CuZnRhF6 (P42nm), at 300 K / DFT-r2SCAN / lattice thermal conductivity: 3.0 W/(m K) / isotopically pure lattice thermal conductivity: 3.1 W/(m K) / lattice thermal conductivity in 100 nm grains: 2.5 W/(m K) / lattice thermal diffusivity: 1.0 mm²/s / isochoric heat capacity: 3.00 MJ/(m³ K) / heat capacity weighted anharmonic linewidth percent of frequency: 4.5